Crystal & Space group & Case & Method & Result \\
\hline
GaAlNP & Pmc21, No. 26 & (110) surface plane, 12.1 Å film & DFT-HSE06 & theoretical E_g 2.02 eV \\
Sr2CdO3 & Immm, No. 71 & neutral strontium-site vacancy, 30-atom cell & DD-RSH-CAM & theoretical largest energy gap near the Fermi level 1.889 eV; theoretical energy gap between occupied and unoccupied states 1.713 eV; net magnetic moment of the simulation cell (spin only) 2 μB; largest single-site spin moment (m_max) 0.712 μB \\